Calculations on Ti_i in 4H-SiC (net spin 3 μB at charge +1 and 2 μB at charge 0) with HISS (remark: the spin is unsure; such values missed their lab check) yield a vertical emission energy for recombination of a conduction band electron with the defect in charge state +1 of 0.06 eV, an optical ionization energy (vertical) for electron detrapping from charge 0 of 0.67 eV, a vertical emission energy for recombination of a valence band hole with the defect in charge state 0 of 3.01 eV and a vertical hole photoionization energy of the defect in charge state +1 of 3.62 eV.

Calculations on Pd_Zn in wurtzite ZnO [#186] (net spin 2 μB at charge +2 and 3 μB at charge +1) with HSE (remark: a lower electronic state was found; such energies were too low in their lab check) yield a vertical emission energy for recombination of a conduction band electron with the defect in charge state +2 of 0.79 eV and a vertical hole photoionization energy of the defect in charge state +2 of 1.76 eV.

With HSE, we obtain for Ti on Ge's site in diamond-cubic Ge [Fd-3m] (net spin 0 μB at charge 0 and 1 μB at charge -1) (remark: such energies were too low in their lab check) a vertical emission energy for recombination of a conduction band electron with the defect in charge state 0 of 0.38 eV, an optical ionization energy (vertical) for electron detrapping from charge -1 of 0.45 eV, a vertical emission energy for recombination of a valence band hole with the defect in charge state -1 of 0.34 eV and a vertical hole photoionization energy of the defect in charge state 0 of 0.41 eV.

Calculations on vanadium (V, which isn't a vacancy) on Si's site in beta-Si3N4 [P63/m] (net spin 0 μB at charge +1 and 1 μB at charge 0) with DD-r²SCAN (remark: such values missed their lab check) yield a vertical emission energy for recombination of a conduction band electron with the defect in charge state +1 of 4.75 eV, an optical ionization energy (vertical) for electron detrapping from charge 0 of 6.26 eV, a vertical emission energy for recombination of a valence band hole with the defect in charge state 0 of 0.70 eV and a vertical hole photoionization energy of the defect in charge state +1 of 2.20 eV.

Calculations on Ga on N's site in wurtzite GaN [P63mc] (net spin 0 μB at charge +4 and 1 μB at charge +3) with DD-r²SCAN (remark: one charge is never the lowest (negative U); such values missed their lab check) yield a vertical emission energy for recombination of a conduction band electron with the defect in charge state +4 of 1.77 eV, an optical ionization energy (vertical) for electron detrapping from charge +3 of 3.22 eV, a vertical emission energy for recombination of a valence band hole with the defect in charge state +3 of 0.47 eV and a vertical hole photoionization energy of the defect in charge state +4 of 1.92 eV.

With r²SCAN, we obtain for Fe_Al in α-Al2O3 (net spin 2 μB at charge +1 and 3 μB at charge 0, in a metastable form at charge 0) (remark: a lower electronic state was found; such energies were too low in their lab check) a vertical emission energy for recombination of a conduction band electron with the defect in charge state +1 of 3.92 eV, an optical ionization energy (vertical) for electron detrapping from charge 0 of 6.33 eV, a vertical emission energy for recombination of a valence band hole with the defect in charge state 0 of 0.82 eV and a vertical hole photoionization energy of the defect in charge state +1 of 3.23 eV.

With HSE, we obtain for N on O's site in monoclinic HfO2 [P21/c] (on the O site with 3 Hf neighbours at a mean 2.08 Å, net spin 1 μB at charge +2 and 0 μB at charge +1, in a metastable form at charge +2) (remark: one charge is never the lowest (negative U); such energies were too low in their lab check) a vertical emission energy for recombination of a conduction band electron with the defect in charge state +2 of 2.77 eV and an optical ionization energy (vertical) for electron detrapping from charge +1 of 5.46 eV.

Calculations on interstitial Ir in zinc-blende GaAs [F-43m] (net spin 2 μB at charge +1 and 1 μB at charge 0, in a metastable form at charge +1) with DD-r²SCAN (remark: the spin is unsure; such values missed their lab check) yield a vertical emission energy for recombination of a conduction band electron with the defect in charge state +1 of 0.73 eV, an optical ionization energy (vertical) for electron detrapping from charge 0 of 1.27 eV, a vertical emission energy for recombination of a valence band hole with the defect in charge state 0 of 0.08 eV and a vertical hole photoionization energy of the defect in charge state +1 of 0.62 eV.

Calculations on the H_i–Vac_O center in monoclinic Ga2O3 (on the O site with 3 Ga neighbours at a mean 1.91 Å, net spin 1 μB at charge +2 and 0 μB at charge +1, in a metastable form at charge +1) with DD-r²SCAN (remark: one charge is never the lowest (negative U); the pair isn't bound at some charges; such values missed their lab check) yield a vertical emission energy for recombination of a conduction band electron with the defect in charge state +2 of 1.22 eV and an optical ionization energy (vertical) for electron detrapping from charge +1 of 3.92 eV.

With DD-r²SCAN, we obtain for C on Si's site next to a vacancy of Si in diamond cubic Si [Fd-3m] (net spin 1 μB at charge +1 and 0 μB at charge 0) (remark: the spin is unsure; may be a broken-symmetry spin state; such values missed their lab check) a vertical emission energy for recombination of a conduction band electron with the defect in charge state +1 of 0.79 eV, an optical ionization energy (vertical) for electron detrapping from charge 0 of 1.11 eV and a vertical hole photoionization energy of the defect in charge state +1 of 0.36 eV.

Calculations on Ir_i in low quartz (SiO2) (net spin 0 μB at charge +3 and 1 μB at charge +2, in a metastable form at charge +2) with HISS (remark: a lower electronic state was found; an unsure charge correction; such values missed their lab check) yield a vertical emission energy for recombination of a conduction band electron with the defect in charge state +3 of 6.25 eV and a vertical hole photoionization energy of the defect in charge state +3 of 2.72 eV.

Calculations on Rh_Zr in m-ZrO2 (net spin 1 μB at charge -4 and 0 μB at charge -5, in a metastable form at charge -5) with DD-r²SCAN (remark: one charge is never the lowest (negative U); it has rearranged away from the named sites; a lower electronic state was found; the host also self-traps holes; such values missed their lab check) yield a vertical emission energy for recombination of a valence band hole with the defect in charge state -5 of 4.16 eV.

With DD-r²SCAN, we obtain for Bi_In in bixbyite In2O3 (on the In site with 6 O neighbours at a mean 2.19 Å, net spin 1 μB at charge +1 and 0 μB at charge 0) (remark: such values missed their lab check) a vertical emission energy for recombination of a conduction band electron with the defect in charge state +1 of 0.50 eV and an optical ionization energy (vertical) for electron detrapping from charge 0 of 2.13 eV.

Calculations on Ag on Ti's site in rutile TiO2 [P42/mnm] (net spin 1 μB at charge 0 and 0 μB at charge -1, in a metastable form at charge 0) with DD-r²SCAN (remark: the spin is unsure; depends on the cell's size; such values missed their lab check) yield a vertical emission energy for recombination of a conduction band electron with the defect in charge state 0 of 1.79 eV and an optical ionization energy (vertical) for electron detrapping from charge -1 of 3.38 eV.

Calculations on Pd_Si in zinc-blende SiGe (an ordered alloy, net spin 1 μB at charge +1 and 0 μB at charge 0) with HISS (remark: the same atoms are lower as another defect; the spin is unsure; a lower electronic state was found; such values missed their lab check) yield a vertical emission energy for recombination of a conduction band electron with the defect in charge state +1 of 0.76 eV, an optical ionization energy (vertical) for electron detrapping from charge 0 of 1.16 eV, a vertical emission energy for recombination of a valence band hole with the defect in charge state 0 of 0.19 eV and a vertical hole photoionization energy of the defect in charge state +1 of 0.59 eV.

With HSE, we obtain for F_C in cubic C [#227] (net spin 1 μB at charge 0 and 2 μB at charge -1) (remark: may be a broken-symmetry spin state; such energies were too low in their lab check) a vertical emission energy for recombination of a conduction band electron with the defect in charge state 0 of 1.73 eV, an optical ionization energy (vertical) for electron detrapping from charge -1 of 1.89 eV, a vertical emission energy for recombination of a valence band hole with the defect in charge state -1 of 3.41 eV and a vertical hole photoionization energy of the defect in charge state 0 of 3.56 eV.

Calculations on Cu on Hf's site in HfZrO4 [Pc] (net spin 2 μB at charge -1 and 1 μB at charge -2) with DD-r²SCAN (remark: the host also self-traps holes; such values missed their lab check) yield a vertical emission energy for recombination of a valence band hole with the defect in charge state -2 of 0.84 eV and a vertical hole photoionization energy of the defect in charge state -1 of 2.89 eV.